DFT results

| Formula | Symmetry | Case | Functional | Remark | γ_surf [J/m2] |
|---|---|---|---|---|---|
| orthorhombic LaI3 (lanthanum iodide) | Cmcm | (021) face | r²SCAN+rVV10 | - | 0.19 |
| orthorhombic PdAu | Pmma | (001) face | DFT (r2SCAN) | - | 1.21 |
| rhombohedral CdInAsS | R3m | (01-18) face | DFT (r2SCAN) | - | 0.51 |
| tetragonal ZrAs (zirconium monoarsenide) | I4_1md | (001) face | DFT (r2SCAN) | - | 1.67 |
| hexagonal Zr5Bi | P-62m | (10-10) face | DFT (r2SCAN) | - | 1.34 |
| cubic Y16Rh15Cd | Fm-3m | (311) face | DFT (r2SCAN) | - | 1.47 |
| B2 YAl | - | (111) face | DFT (r2SCAN) | - | 1.28 |
| GaAlN2 | Pna21 | (100) surface | DFT (r2SCAN) | - | 2.14 |
| cubic Zr3AlC4 | Pm-3m | (211) face | DFT (r2SCAN) | - | 1.75 |
| cubic Nb6InBi | Pm-3 | (111) face | DFT (r2SCAN) | - | 1.87 |
| orthorhombic ZnGaGeAs3 | P222_1 | (100) face | DFT (r2SCAN) | - | 0.86 |
| MgCdZn2O4 | Pmn21 | (010) surface | DFT (r2SCAN) | - | 1.10 |
| tetragonal CaGeN | P4/nmm | (110) face | DFT (r2SCAN) | - | 0.54 |
| cubic CaGa2O4 (calcium gallate) | Fd-3m | (100) face | r²SCAN+rVV10 | may be polar | 1.54 |
| Sc3GeN | P4/mbm | (100) surface | DFT (r2SCAN) | - | 1.37 |
| hexagonal Mg6GaSn2 | P-62m | (10-10) face | DFT (r2SCAN) | - | 0.73 |
| rhombohedral CaNi3 | R-3m | (0001) face | DFT (r2SCAN) | - | 1.22 |
| triclinic Ga7MoSi8O28 | P1 | (-111) face | DFT (r2SCAN) | may be polar | 1.20 |
| monoclinic Sn2OF5 | C2/m | (11-2) face | DFT (r2SCAN) | - | 0.46 |
| tetragonal NiPdGe | P4/nmm | (111) face, no spin | DFT (r2SCAN) | - | 1.37 |
| rhombohedral Ba3O | R-3 | (11-23) face | DFT (r2SCAN) | - | 0.20 |
| Sc6CN2 | C2/m | (100) surface | DFT (r2SCAN) | - | 1.28 |
| rhombohedral Ru4AlGe3 | R3 | (21-31) face | DFT (r2SCAN) | - | 2.09 |
| hexagonal V5P3N | P6_3/mcm | (10-12) face | DFT (r2SCAN) | - | 1.48 |
| monoclinic BiMgSe2I | C2/m | (201) face | DFT (r2SCAN) | - | 0.27 |
| monoclinic Hg8Cd7SnO16 | C2/m | (20-1) face | DFT (r2SCAN) | may be polar | 0.57 |
| Zn16Se15S | Cm | (041) surface | DFT (r2SCAN) | - | 0.39 |
| hexagonal LaPd5 | P6/mmm | (11-20) face | DFT (r2SCAN) | - | 1.41 |
| zincblende mercury telluride | - | (210) face | DFT (r2SCAN) | - | 0.23 |
| orthorhombic Sm2Pd5Cu5 | Pmmm | (103) face | DFT (r2SCAN) | - | 1.60 |
| hexagonal CdMoN2 | P6_3mc | (10-11) face | r²SCAN+rVV10 | - | 1.80 |
| orthorhombic HgCdPI | Pmma | (001) face | r²SCAN+rVV10 | - | 0.19 |